According to HSE06 ΔSCF on r²SCAN+rVV10 geometries, a C atom (bonded to N and 3 C; C-N 1.47 Å, C-C 1.53 Å) of intact adsorbed SiH2(NHtBu)2 on amorphous InGaZnO4 surface at a coverage of 6.9 OH per nm² (adsorbed at a surface density of 0.43 × 10¹⁴ per cm²) (remark: its lab check passed, but had no case like this; one small patch, and a learned potential made the glass; the surface is metastable, as it has a lower form; a bond of the surface opens) has a C 1s binding energy (referenced to the vacuum level of the adsorbate-free surface, calibrated to one measured line) of 290.60 eV.

According to PBEsol ΔSCF on r²SCAN+rVV10 geometries, a C atom (bonded to H and 2 C, and to Ru of the surface; one of 2 alike) of intact adsorbed Pt(MeCp)Me3 on 0.25 ML O(hcp)/Ru(0001)-(2×2) (adsorbed at a surface density of 0.99 × 10¹⁴ per cm²) (remark: its lab check passed, but had no case like this; partly dissociated, with a bond stretched by over 18%) has an EB(C 1s) (EF = 0, calibrated to one experimental line) of 283.54 eV.

At the r²SCAN ΔSCF on r²SCAN+rVV10 geometries level, a C atom (in CO; bonded to O, and to N and Si of the surface) of reacted CO (inserted into a surface Si-N bond) on a-Si3N4 whose surface holds 4.3 F and 4.3 NH per nm² (adsorbed at a surface density of 0.86 × 10¹⁴ per cm²) (remark: its lab check passed, but had no case like this; one small patch, and a learned potential made the glass; the surface is metastable, as it has a lower form; other products may be lower; less sure, as electrons probably drifted into a level that the hole pulls down) shows a C 1s binding energy (referenced to the vacuum level of the adsorbate-free surface, calibrated to one measured line) of 291.82 eV.

At the PBEsol ΔSCF on r²SCAN+rVV10 geometries level, a C atom (bonded to 3 H and N; the lower in binding energy of 2 such) of intact adsorbed SiMe3(NMe2) on bare 4H-SiC(11-20) (coverage 0.93 per nm²) (remark: its lab check passed, but had no case like this; at best metastable, as a reacted form is lower) shows a C 1s binding energy (referenced to the vacuum level of the adsorbate-free surface, calibrated to one measured line) of 290.79 eV and an EB(C 1s) − EB(substrate C 1s) of 2.69 eV.